## Ti3Mo2Ni (space group P4/mmm, no. 123), neutral Ni vacancy (V_Ni), 24-atom supercell, referenced to the pure elements
HSE06 results
remark: doubtful: it includes the strain energy of another functional's geometry
energy of formation: 2.33 eV